rev-vdW-DF2 run on TS geometry for migration of atomic nitrogen into Cu(100), 5.1 N/nm² (3/cell), weakest-bound adatom, surface ↔ subsurface (≤ 2.15 Å deep), most stable site of each, rest on the surface finished: N vibrational frequency (lower of two transverse modes, frozen lattice) = 420 cm⁻¹, higher frequency of the two N modes orthogonal to the reaction coordinate in a rigid host = 633 cm⁻¹
r2SCAN molecular dynamics run on silanol-bearing (4.9 single SiOH per nm²) α-cristobalite SiO₂(101) given 4.9 HCl per nm², one impact of a neutral 50 eV Ar atom, normal incidence, aimed 0.1 Å from the highest Si atom, on a line passing 1.42 Å from Cl 2.3 Å above the top and 0.07 Å from H 0.8 Å above the top, slab at 0 K (remark: not checked against measurements; a longer run might end differently; one trajectory, not a mean) finished: relaxed depth of the remaining Ar relative to the host's highest atom, positive below = -7.5 Å, distance from the Ar that stays to the nearest Cl atom (after relaxing) = 5.59 Å, number of lost slab bonds between the atoms that remain, after relaxing = 6, number of bonds formed in the slab between the remaining atoms after relaxation = 7
rev-vdW-DF2 run on reaction Co(acac)2(g) → Co(s) + 3 C2H4(g) + 4 CO(g) + H2(g), acac: acetylacetonate (remark: this method missed its lab check, putting depositions too far uphill) finished: electronic reaction energy ΔE_r = 6.69 eV, Gibbs free energy of reaction at 200 °C and 1 bar partial pressure of each gas = 0.77 eV, Gibbs free energy of reaction at 300 °C and 1 bar partial pressure of each gas = -0.32 eV, Gibbs free energy of reaction at 400 °C and 1 bar partial pressure of each gas = -1.39 eV
RPBE run on HfO₂ (Pca2₁), polar orthorhombic, shortest axis b and longest a, tensile loading along [010] with the other five stress components relaxed (remark: the same calculation in r2SCAN missed its lab check) finished: ideal tensile strength (first maximum of the true stress) = 34.2 GPa
PBE0-D3(BJ)/SMD//B3LYP-D4 run on Si-O bond-breaking step in wet etching of Hf silicate by aqueous HF₂⁻ (cluster model Si(OH)₃-OHf(OH)₃), 3 extra explicit H2O, [etchant] = 1 M, associative pathway (remark: this method missed its lab check; the metal has fewer neighbors than in many solids, so may react far more easily than its film; the metal may hold too few waters; forms with a further bridge, which can be much lower, were left out) finished: log10 of the pseudo-first-order Eyring rate constant per bond in s⁻¹ at 25 °C and 1 mol/L etchant = 1.1
B3LYP-D4/C-PCM run on fifth transition state in the aqueous cleavage of the Si-N bond of Si(OH)2-NH in the ring Si(OH)2NH(SiH2NH) (a cluster model of silicon nitride) by water (helped by H3PO4), 3 further explicit waters, etchant at 1 mol/L, associative path; at this point: Si-N breaks and Si-O breaks finished: magnitude of the imaginary wavenumber = 54 cm⁻¹
RPBE//rev-vdW-DF2 run on the reaction SiCl4* → SiCl3* + Cl* on Si-terminated NbSi2(10-12) precovered with 5.2 I per nm², 1.53 nm² cell (remark: the surface itself rearranges; the reactant is unbound in this method, so this means little) finished: energy barrier for the surface reaction from the adsorbed initial state = 2.07 eV
transition-state theory on RPBE//r2SCAN+rVV10 run on HfF₄(100) facet, ligand transfer F* + SiCl4 → Cl* + SiFCl3, which hands Cl to a top Hf atom (originally bonded to 6 F; already with 1 Cl in place of as many F), lateral cell area of 1.52 nm² (remark: r2SCAN+rVV10 missed its lab check on barriers) finished: log10 of the rate per vacant site in s⁻¹ for barrier crossing from the gas phase, 1 Torr and 150 °C = -22.1, log10 of the rate per vacant site in s⁻¹ for barrier crossing from the gas phase, 1 Torr and 250 °C = -17.8, log10 of the rate per vacant site in s⁻¹ for barrier crossing from the gas phase, 1 Torr and 350 °C = -14.9
r2SCAN-D4/SMD//B3LYP-D4 run on HF-assisted oxidation by H₂O₂ in water of the Ge-Si bond in a Ge(SiH₃)₃-SiH₃ cluster representing SiGe, +3 explicit H2O, [preassociated etchant] = 1 M, stepwise oxidation (remark: this method missed its lab check; in ωB97M-V/SMD it lies below a neighboring minimum, so is no barrier from that side) finished: first transition-state Gibbs energy referenced to infinitely separated reactants (silicon–oxygen bond formation and 2 hydrogen transfers, 25 °C) = 83.2 kJ mol⁻¹
r2SCAN+rVV10 run on bare C54-phase TiSi₂(001), surface Ti atom (bonded to 7 Si, and to N of the adsorbate; 0.1 Å below the adsorbate-free surface's top heavy atom) beside intact adsorbed NH, adsorbed at a surface density of 0.64 × 10¹⁴ per cm² (remark: the thin slab distorts; the surface is metastable, as it has a lower form) finished: shortest Ti–Si bond length = 2.48 Å, longest Ti-Si bond distance = 2.82 Å, Ti–N bond length to the adsorbate = 2.44 Å
rev-vdW-DF2//r2SCAN+rVV10 run on β-ZrF₄(100) carrying one extra ZrF₄ formula unit, reaction Zr(CH3COO)2* + F* + CH3COOH(g) → Zr(CH3COO)3* + HF(g) at the added Zr atom (originally bonded to 6 F), lateral cell area of 1.54 nm² (remark: not checked against measurements; crowded by its periodic images) finished: ligand-uptake reaction energy = -0.35 eV
r2SCAN ΔSCF on r2SCAN+rVV10 geometries run on Si0.5Ge0.5(100)-(2×1), with one H on each dimer atom, N atom (in C4H13N2Si; bonded to 2 C and Si; one of 2 alike) of the adsorbed product of the step Si-H* + SiH(NMe2)3 → Si-SiH(NMe2)2* + HNMe2, coverage 0.82 per nm² (remark: its lab check passed, but had no case like this; one random arrangement of the alloy; the product may have lower forms) finished: N 1s BE (vs. E_vac of the adsorbate-free surface, one-point calibration to experiment) = 402.87 eV